Computed values

G0W0@ωB97X-D3(BJ)//ωB97X-D3(BJ) gives gaseous MnF3 (name: manganese trifluoride) (remark: not checked against measurements) an ionization energy of occupied level 1, counted from the highest, degenerate levels grouped of 12.8 eV, an ionization energy of occupied level 2, counted from the highest, degenerate levels grouped of 13.5 eV, an ionization energy of occupied level 3, counted from the highest, degenerate levels grouped of 13.9 eV, an ionization energy of occupied level 4, counted from the highest, degenerate levels grouped of 14.1 eV, an ionization energy of occupied level 5, counted from the highest, degenerate levels grouped of 14.7 eV and an ionization energy of occupied level 6, counted from the highest, degenerate levels grouped of 15.2 eV.